DFT results

La4IrSn8 in #25, 119Sn Mössbauer spectrum by DFT (r2SCAN) => average isomer shift relative to CaSnO3 or SnO2 2.11 mm/s
Sr2AuZn3Sn4 in #115, 119Sn Mössbauer spectrum by DFT (r2SCAN) => average isomer shift relative to CaSnO3 or SnO2 2.05 mm/s
CaNiSn4 in #63, 119Sn Mössbauer spectrum by DFT (r2SCAN) => average isomer shift relative to CaSnO3 or SnO2 2.24 mm/s
BaRhSn5 in P4/mmm, 119Sn Mössbauer spectrum by DFT (r2SCAN) => average isomer shift relative to CaSnO3 or SnO2 2.42 mm/s
Sr2AgSn3 in #69, 119Sn Mössbauer spectrum by DFT (r2SCAN) => average isomer shift relative to CaSnO3 or SnO2 1.89 mm/s
Hf2Pt2SnGe in Pm, 119Sn Mössbauer spectrum by DFT (r2SCAN) => average isomer shift relative to CaSnO3 or SnO2 1.43 mm/s
Sr2Pd9Sn4 in #164, 119Sn Mössbauer spectrum by DFT (r2SCAN) => average isomer shift relative to CaSnO3 or SnO2 1.65 mm/s
PtAu2Sn4 in #12, 119Sn Mössbauer spectrum by DFT (r2SCAN) => average isomer shift relative to CaSnO3 or SnO2 2.31 mm/s